[SevenNet-0 (machine-learned potential)] Pt2AgAu [P2/m]: Voigt–Reuss–Hill shear modulus = 32.67 GPa, VRH Young's modulus = 92.21 GPa, Voigt-Reuss-Hill Poisson ratio ν_VRH = 0.411, longitudinal wave velocity of the polycrystalline aggregate = 3.537 km/s, v_t (polycrystal) = 1.373 km/s, θ_D from elastic constants = 181.5 K
[SevenNet-l3i5 (machine-learned potential)] CeTaSbO [P4/nmm]: Voigt–Reuss–Hill shear modulus = 25.99 GPa, VRH Young's modulus = 71.21 GPa, single-crystal elastic constant C11 = 144.6 GPa, single-crystal elastic constant C12 = 136.8 GPa, single-crystal elastic constant C13 = 83.43 GPa, single-crystal elastic constant C33 = 75.86 GPa
[DFT (PBEsol)] RbNa₂NbO₄ [I4̄2m]: Voigt–Reuss–Hill shear modulus = 18.41 GPa, VRH Young's modulus = 47.87 GPa, single-crystal elastic constant C11 = 92.55 GPa, single-crystal elastic constant C12 = 26.22 GPa, single-crystal elastic constant C13 = 26.92 GPa
[DFT (PBEsol)] Zn2GaAl3O8 [R-3m]: Voigt–Reuss–Hill shear modulus = 97.72 GPa, VRH Young's modulus = 251.7 GPa, single-crystal elastic constant C11 = 346.2 GPa, single-crystal elastic constant C12 = 126.4 GPa, single-crystal elastic constant C13 = 112.2 GPa
[PET-OMAD-S (machine-learned potential)] VMo [P4/mmm], superlattice, 3/3 stacking: Voigt–Reuss–Hill shear modulus = 54.75 GPa, VRH Young's modulus = 151.3 GPa, Voigt-Reuss-Hill Poisson ratio ν_VRH = 0.382, longitudinal wave velocity of the polycrystalline aggregate = 5.760 km/s, v_t (polycrystal) = 2.520 km/s, θ_D from elastic constants = 350.3 K
[DFT (PBEsol)] RaPbSO₆ [P312]: Voigt–Reuss–Hill shear modulus = 33.58 GPa, VRH Young's modulus = 89.83 GPa, single-crystal elastic constant C11 = 176.7 GPa, single-crystal elastic constant C12 = 105.3 GPa, single-crystal elastic constant C13 = 49.51 GPa
[DFT (PBEsol)] Mg₆PtIn₂ [P6̄2m]: Voigt–Reuss–Hill shear modulus = 22.52 GPa, VRH Young's modulus = 58.53 GPa, single-crystal elastic constant C11 = 96.75 GPa, single-crystal elastic constant C12 = 33.51 GPa, single-crystal elastic constant C13 = 36.18 GPa, single-crystal elastic constant C33 = 52.13 GPa
[DFT (PBEsol)] Li2GaAlSe2S2 [C2]: Voigt–Reuss–Hill shear modulus = 19.26 GPa, VRH Young's modulus = 50.72 GPa, Voigt-Reuss-Hill Poisson ratio ν_VRH = 0.317, longitudinal wave velocity of the polycrystalline aggregate = 4.666 km/s, v_t (polycrystal) = 2.416 km/s
[PET-OMat-S (machine-learned potential)] Ca₂PdCuN₂ [Pmmm]: Voigt–Reuss–Hill shear modulus = 45.10 GPa, VRH Young's modulus = 116.7 GPa, Voigt-Reuss-Hill Poisson ratio ν_VRH = 0.293, longitudinal wave velocity of the polycrystalline aggregate = 5.700 km/s, v_t (polycrystal) = 3.082 km/s, θ_D from elastic constants = 404.6 K
[EAM (force field)] Ag5Cu [P4/mmm]: Voigt–Reuss–Hill shear modulus = 32.85 GPa, VRH Young's modulus = 89.62 GPa, single-crystal elastic constant C11 = 167.2 GPa, single-crystal elastic constant C12 = 67.33 GPa, single-crystal elastic constant C13 = 98.62 GPa, single-crystal elastic constant C33 = 126.8 GPa
[PET-OMat-S (machine-learned potential)] NbV₃CN₃ [P3m1]: Voigt–Reuss–Hill shear modulus = 217.9 GPa, VRH Young's modulus = 534.1 GPa, single-crystal elastic constant C11 = 615.3 GPa, single-crystal elastic constant C12 = 157.8 GPa, single-crystal elastic constant C13 = 148.0 GPa, single-crystal elastic constant C33 = 796.2 GPa
[MACE-MPA-0 (machine-learned potential)] MgLu₃O [Pm3̄m]: Voigt–Reuss–Hill shear modulus = 37.32 GPa, VRH Young's modulus = 97.01 GPa, single-crystal elastic constant C11 = 109.3 GPa, single-crystal elastic constant C12 = 66.53 GPa, single-crystal elastic constant C44 = 54.17 GPa, Voigt-Reuss-Hill Poisson ratio ν_VRH = 0.300
[DFT-LDA] KBiSTe [R3m]: Voigt–Reuss–Hill shear modulus = 20.93 GPa, VRH Young's modulus = 52.73 GPa, single-crystal elastic constant C11 = 70.82 GPa, single-crystal elastic constant C12 = 21.08 GPa, single-crystal elastic constant C13 = 23.64 GPa
[PET-OMAD-S (machine-learned potential)] Hg₃MgS₂Se₂ [Cmm2]: Voigt–Reuss–Hill shear modulus = 14.19 GPa, VRH Young's modulus = 39.07 GPa, Voigt-Reuss-Hill Poisson ratio ν_VRH = 0.376, longitudinal wave velocity of the polycrystalline aggregate = 3.266 km/s, v_t (polycrystal) = 1.455 km/s, θ_D from elastic constants = 164.4 K
[DFT (PBEsol)] YScInN₃ [Imm2]: Voigt–Reuss–Hill shear modulus = 105.2 GPa, VRH Young's modulus = 264.5 GPa, Voigt-Reuss-Hill Poisson ratio ν_VRH = 0.257, longitudinal wave velocity of the polycrystalline aggregate = 7.132 km/s, v_t (polycrystal) = 4.077 km/s
[SevenNet-l3i5 (machine-learned potential)] SrZrP₂O₈ [P3̄]: Voigt–Reuss–Hill shear modulus = 31.87 GPa, VRH Young's modulus = 82.73 GPa, Voigt-Reuss-Hill Poisson ratio ν_VRH = 0.298, longitudinal wave velocity of the polycrystalline aggregate = 5.639 km/s, v_t (polycrystal) = 3.025 km/s, θ_D from elastic constants = 411.0 K
[SevenNet-l3i5 (machine-learned potential)] YLaNi4Ga2 [P-6m2]: Voigt–Reuss–Hill shear modulus = 31.72 GPa, VRH Young's modulus = 85.87 GPa, single-crystal elastic constant C11 = 164.3 GPa, single-crystal elastic constant C12 = 89.53 GPa, single-crystal elastic constant C13 = 68.74 GPa, single-crystal elastic constant C33 = 118.2 GPa
[SevenNet-l3i5 (machine-learned potential)] Ta4BN [I-4m2]: Voigt–Reuss–Hill shear modulus = 74.68 GPa, VRH Young's modulus = 201.6 GPa, single-crystal elastic constant C11 = 386.3 GPa, single-crystal elastic constant C12 = 144.2 GPa, single-crystal elastic constant C13 = 154.6 GPa, single-crystal elastic constant C33 = 334.2 GPa
[SevenNet-l3i5 (machine-learned potential)] InBiO4 [Cmmm]: Voigt–Reuss–Hill shear modulus = 52.83 GPa, VRH Young's modulus = 138.9 GPa, Voigt-Reuss-Hill Poisson ratio ν_VRH = 0.315, longitudinal wave velocity of the polycrystalline aggregate = 5.043 km/s, v_t (polycrystal) = 2.623 km/s, θ_D from elastic constants = 362.8 K
[PET-OMAD-S (machine-learned potential)] RbTlTe [R3m]: Voigt–Reuss–Hill shear modulus = 6.64 GPa, VRH Young's modulus = 17.45 GPa, single-crystal elastic constant C11 = 21.42 GPa, single-crystal elastic constant C12 = 12.51 GPa, single-crystal elastic constant C13 = 11.52 GPa, single-crystal elastic constant C33 = 27.91 GPa
[DFT (PBEsol)] InAl₂CNO [R3̄m]: Voigt–Reuss–Hill shear modulus = 92.74 GPa, VRH Young's modulus = 235.8 GPa, single-crystal elastic constant C11 = 328.1 GPa, single-crystal elastic constant C12 = 118.8 GPa, single-crystal elastic constant C13 = 103.7 GPa, single-crystal elastic constant C33 = 252.2 GPa
[SevenNet-l3i5 (machine-learned potential)] LiHfPdIn [F-43m]: Voigt–Reuss–Hill shear modulus = 28.31 GPa, VRH Young's modulus = 77.65 GPa, single-crystal elastic constant C11 = 120.0 GPa, single-crystal elastic constant C12 = 91.06 GPa, single-crystal elastic constant C44 = 44.27 GPa, Voigt-Reuss-Hill Poisson ratio ν_VRH = 0.371
[r2SCAN meta-GGA] InB₂N₂P [I4̄m2]: Voigt–Reuss–Hill shear modulus = 114.9 GPa, VRH Young's modulus = 287.1 GPa, single-crystal elastic constant C11 = 378.9 GPa, single-crystal elastic constant C12 = 40.69 GPa, single-crystal elastic constant C13 = 124.7 GPa
[PET-OMat-S (machine-learned potential)] In2Ga5P3Sb4 [R3m]: Voigt–Reuss–Hill shear modulus = 30.01 GPa, VRH Young's modulus = 75.24 GPa, single-crystal elastic constant C11 = 95.44 GPa, single-crystal elastic constant C12 = 31.27 GPa, single-crystal elastic constant C13 = 24.74 GPa, single-crystal elastic constant C33 = 105.3 GPa